DFT results

HSE06 hybrid DFT predicts that monoclinic Cu2K6IBr3 (space group C2) has an average of the 6 shortest interatomic distances from the Cu site of 3.453 angstrom.